Simulation summary

Crystal, Space group, Functional, Calculated E_onset − Eg [eV], "E_onset (direct absorption, α = 10/μm) [eV]", Direct-transition absorption coefficient α(589 nm) [per μm], Maximum theoretical PV efficiency for a 0.5-micrometer-thick absorber (direct absorption only) [%]
BaNb(PO₄)₂, C2/m, r2SCAN shifted to the HSE06 gap, 0.61, 3.50, 0.00, 3.8
Sr₃VO₆, Cmc2₁, r2SCAN shifted to the HSE06 gap, 0.02, 2.38, 0.00, 13.9
CdZnTeSe, R3m, r2SCAN+rVV10 shifted to the HSE06 gap, 0.09, 3.13, 3.4, 26.3
CsCuRhCl₆, C2, r2SCAN+rVV10 shifted to the HSE06 gap, 0.06, 2.89, 0.00, 10.5
(NH₄)₂MoS₄, Pnma, r2SCAN+rVV10 shifted to the HSE06 gap, 0.20, 2.69, 0.00, 12.3
Sr₂YUS₆, P2₁/c, r2SCAN+rVV10 shifted to the HSE06 gap, 0.58, 3.40, 0.00, 2.9
Rb₃RhO₃, Cmcm, r2SCAN shifted to the HSE06 gap, 0.21, 3.98, 0.00, 4.5
Li₂ScPuSe₄, P2/m, r2SCAN shifted to the HSE06 gap, 0.31, 2.32, 6.6, 24.1